| Compound | Symmetry | System | Functional | Remark | Eigenvalue of A(³¹P) closest to zero [MHz] | ³¹P principal hyperfine coupling constant (intermediate in magnitude) [MHz] | ³¹P principal hyperfine coupling constant (largest in magnitude) [MHz] |
|---|---|---|---|---|---|---|---|
| HfSiO$_4$ | I4$_1$/amd, no. 141 | pair made of phosphorus at the silicon position and lanthanum at the hafnium position ($\mathrm{P_{Si}}$–$\mathrm{La_{Hf}}$), charge +1, spin 1/2, about C2v symmetry, nucleus: P with 4 O at 1.53 to 1.54 Å, part of the defect, 5.31 Å from the atom with the most spin | HSE06 | the isotropic part lacks core polarization | -0.09 | 0.24 | -0.48 |
| GaN | - | pair made of interstitial nitrogen and phosphorus at the nitrogen position ($\mathrm{N_{i}}$–$\mathrm{P_{N}}$), charge 0, spin 1/2, about Cs symmetry, nucleus: P with 1 N at 1.61 Å and 4 Ga at 2.17 to 2.67 Å, part of the defect and with the most spin | HSE06 | the isotropic part lacks core polarization | -71.1 | -77.7 | 588 |
| sinoite (Si$_2$N$_2$O) | - | pair made of phosphorus at the silicon position and phosphorus at the silicon position ($\mathrm{P_{Si}}$–$\mathrm{P_{Si}}$), charge -1, spin 1/2, about C1 symmetry, nucleus: P with 1 O at 1.62 Å and 1 N at 1.73 Å, part of the defect and with the most spin | HSE06 | this charge is never the stable one; the isotropic part lacks core polarization | -59.1 | -96.1 | 806 |
| GaP | - | pair made of a gallium-site vacancy and silicon at the gallium position ($\mathrm{V_{Ga}}$–$\mathrm{Si_{Ga}}$), charge -1, spin 1/2, about C1 symmetry, nucleus: P with 4 Ga at 2.36 to 2.38 Å, 3.84 Å from the atom with the most spin, the higher in isotropic coupling's size of 2 such | HSE06 | the isotropic part lacks core polarization | 24.3 | 25.1 | 70.3 |
| zinc-blende InP | F-43m | Mn on In's site, charge -1, spin 5/2, about Td symmetry, nucleus: P with 4 In at 2.56 Å, 10.55 Å from the atom with the most spin, mean of 12 alike | HSE06 | the isotropic part lacks core polarization | 0.52 | 0.57 | 0.73 |